Computed values

Task: estimate the r²SCAN+rVV10 result for the (100) surface plane of Cd1 F3 In1 (Pnma).
Answer: surface energy γ 0.47 J m⁻²

Q: What does DFT-PBEsol give for the (023) surface plane of Ac1 S4 Y2 (Cmcm)?
A: The surface energy γ is 0.72 J m⁻².